Calculated properties

According to r2SCAN shifted to the HSE06 gap, K3AgPu2O9 (space group P-3m1) has a refractive index at long wavelengths of 2.53, an electronic permittivity of 6.41, a refractive index at 589 nm of 3.11, a birefringence at long wavelengths of 0.050, a birefringence at 589 nm of 0.299 and an onset of direct absorption at 1 per μm of 2.12 eV.
At the r2SCAN+rVV10 shifted to the HSE06 gap level, K₈I₃Br₄Cl (space group R3̄m, #166) shows a refractive index at long wavelengths of 1.65, an electronic permittivity of 2.73, a refractive index at 589 nm of 1.68, a birefringence at long wavelengths of 0.000, a birefringence at 589 nm of 0.000 and a Abbe number of 33.
According to r2SCAN+U shifted to the HSE06 gap, xanthiosite (Ni3(AsO4)2) (space group P21/c) has a refractive index at long wavelengths of 1.91, an electronic permittivity of 3.65, a refractive index at 589 nm of 1.95, a birefringence at long wavelengths of 0.056, a birefringence at 589 nm of 0.058 and a Abbe number of 37.
According to r2SCAN+U shifted to the HSE06 gap, BaMn₂(PO₄)₂ (space group R3̄, #148) has a refractive index at long wavelengths of 1.73, an electronic permittivity of 3.00, a refractive index at 589 nm of 1.75, a birefringence at long wavelengths of 0.010, a birefringence at 589 nm of 0.010 and a Abbe number of 60.
According to r2SCAN shifted to the HSE06 gap, half-Heusler LiAlGe has a refractive index at long wavelengths of 3.62, an electronic permittivity of 13.1, a refractive index at 589 nm of 4.57, an onset of direct absorption at 1 per μm of 2.20 eV, a computed onset above band gap of 1.78 eV and an onset of direct absorption at 10 per μm of 2.38 eV.
At the r2SCAN shifted to the HSE06 gap level, Lu₂Mo₃O₁₂ (space group P4̄2₁m, #113) shows a refractive index at long wavelengths of 1.94, an electronic permittivity of 3.77, a refractive index at 589 nm of 1.99, a birefringence at long wavelengths of 0.029, a birefringence at 589 nm of 0.032 and a Abbe number of 29.
At the r2SCAN+rVV10 shifted to the HSE06 gap level, C₃₂H₂₂CuF₂N₆S₄ (space group C2/m, #12) shows a refractive index at long wavelengths of 1.86, an electronic permittivity of 3.47, a refractive index at 589 nm of 1.97, a birefringence at long wavelengths of 0.363, a birefringence at 589 nm of 0.497 and an onset of direct absorption at 1 per μm of 2.60 eV.
According to r2SCAN+rVV10 shifted to the HSE06 gap, CsGdSeS (space group P6₃mc, #186) has a refractive index at long wavelengths of 2.26, an electronic permittivity of 5.09, a refractive index at 589 nm of 2.39, a birefringence at long wavelengths of 0.071, a birefringence at 589 nm of 0.102 and a Abbe number of 11.